DFT results

crystal; symmetry; theory; remark; electron effective mass [m_e]
Pb₄Cd₃Te₃Se₄; #8; MS-B86bl; doubtful: the gap is so narrow that the bands may be inverted; 0.25
ordered Cs₀.₅K₀.₅InF₃; #146; vdW-DF; -; 0.76
Fr2SnI4; I4/mmm; r²SCAN+SOC; -; 0.14
ordered W₀.₆Mo₀.₄SSe; #8; r²SCAN+D3(BJ)-ATM; doubtful; 0.65